{"formula": "ordered Si0.5Sn0.5", "sg": "Imm2", "case": "(1 0 0)-oriented surface, 6.3 Å film with H-terminated surfaces", "xc": "revPBE+D3(BJ)", "electron affinity χ [eV]": 3.06}
{"formula": "WTe2", "sg": "R3m", "case": "sheet, 1 layer", "xc": "rVV10", "electron affinity χ [eV]": 3.80}
{"formula": "Hf3SeS5", "sg": "P31m", "case": "atomically thin sheet, layer number N = 1", "xc": "DFT (LDA)", "electron affinity χ [eV]": 5.40}
{"formula": "AlGa5N6", "sg": "P31m", "case": "(10-10)-oriented surface, 14.4-Å-thick slab", "xc": "HSE06@PBE", "electron affinity χ [eV]": 3.59}
{"formula": "rutile titanium dioxide", "case": "(1 0 0)-oriented surface, 4.6-Å-thick slab", "xc": "DFT (PBEsol)", "electron affinity χ [eV]": 4.70, "measured": "TiO2 (rutile, P42/mnm): electron affinity 3.9 eV (approximate)"}
{"formula": "3R-tungsten disulfide", "case": "atomically thin sheet, layer number N = 1", "xc": "HSE06@PBE", "electron affinity χ [eV]": 3.40}
{"formula": "Y2Sc3N5", "sg": "I4/mmm", "case": "(1 1 0)-oriented surface, 7.0-Å-thick slab", "xc": "DFT (PBEsol)", "electron affinity χ [eV]": 3.13}
{"formula": "Bi6SeS2Te6", "case": "atomically thin sheet", "xc": "DFT (PBE)", "electron affinity χ [eV]": 3.70}
{"formula": "alpha-tin monosulfide", "sg": "Pnma", "case": "atomically thin sheet, layer count 3", "xc": "DFT (LDA)", "electron affinity χ [eV]": 3.83, "measured": "SnS (Pnma): electron affinity 3.65 eV (single crystal, 300 K, XPS and IPES)"}
{"formula": "molybdenum disulfide", "case": "neutral vacant S site in a sheet, in-plane strain εxx = εyy = +1.5%, 36 atoms per cell", "xc": "DFT (PBE)", "electron affinity χ [eV]": 4.74}
{"formula": "scandium oxide", "sg": "C2/m", "case": "(1 0 0)-oriented surface, 22.6-Å-thick slab", "xc": "DFT (PBE)", "electron affinity χ [eV]": 2.55}
{"formula": "boron nitride", "sg": "Fmm2", "case": "atomically thin sheet, layer count 2", "xc": "optB88-vdW", "electron affinity χ [eV]": 1.77, "measured": "BN (cubic, F-43m): electron affinity -0.3 eV"}
{"formula": "Ga2AlP3", "sg": "P3m1", "case": "(11-20) surface, 3.8 Å film", "xc": "DFT (LDA)", "electron affinity χ [eV]": 4.04}
{"formula": "wurtzite silver bromide", "sg": "P6_3mc", "case": "(11-20)-oriented surface, 17.4-Å-thick slab", "xc": "DFT (PBE)", "electron affinity χ [eV]": 4.64, "measured": "AgBr (Fm-3m): electron affinity 3.5 eV (approximate value)"}
{"formula": "Ga3PAsSb", "sg": "Imm2", "case": "(1 0 0)-oriented surface, 10.1-Å-thick slab", "xc": "DFT (LDA)", "electron affinity χ [eV]": 4.45}
{"formula": "LaCuO2", "case": "thin film exposing the (11-20) face, ~8 Å thick", "xc": "PBEsol+D3(BJ)", "electron affinity χ [eV]": 1.49}
{"formula": "Sb2Se2Te", "sg": "R3m", "case": "atomically thin sheet, layer count 3", "xc": "DFT (LDA)", "remark": "doubtful", "electron affinity χ [eV]": 4.58}
{"formula": "RbAuO", "sg": "I4/mmm", "case": "(1 1 0)-oriented surface, 14.0-Å-thick slab", "xc": "DFT (PBEsol)", "electron affinity χ [eV]": 1.83}
{"formula": "GeSi3", "sg": "Pmn21", "case": "(100) surface, 3.9 Å film, hydrogen-capped", "xc": "DFT (PBE)", "electron affinity χ [eV]": 2.77}
{"formula": "ordered W0.5Mo0.5N", "sg": "P3m1", "case": "(11-20)-oriented surface, 5.9-Å-thick slab", "xc": "DFT (PBE)", "electron affinity χ [eV]": 4.07}
{"formula": "NiSnBr6", "sg": "R3", "case": "sheet, 2 layers", "xc": "rev-vdW-DF2", "electron affinity χ [eV]": 5.47}
{"formula": "SiGeN2O", "sg": "P21", "case": "(100) surface, 14.3 Å film", "xc": "DFT (r2SCAN)", "electron affinity χ [eV]": 3.38}
{"formula": "lithium magnesium nitride", "sg": "P4_2/mmc", "case": "(1 0 1)-oriented surface, 5.8-Å-thick slab", "xc": "DFT (PBEsol)", "electron affinity χ [eV]": 2.18}
{"formula": "CaMgF4", "sg": "Cmmm", "case": "(0 1 0)-oriented surface, 3.6-Å-thick slab", "xc": "DFT (PBE)", "electron affinity χ [eV]": 3.05}